Computed values

polar orthorhombic (Pca21) ZrO2 with Sr on 3.12% of the cation sites and compensating vacancies on 1.56% of the O sites ((001) film at -1% biaxial strain, one quasi-random Zr31SrO63 cell) was studied in r²SCAN+rVV10, where its effective coordination number of Sr equals 6.3, its mean bond length of Sr equals 2.435 Å, its effective coordination number of Zr equals 6.7, its mean bond length of Zr equals 2.136 Å, its effective coordination number of O equals 3.4 and its mean bond length of O equals 2.136 Å.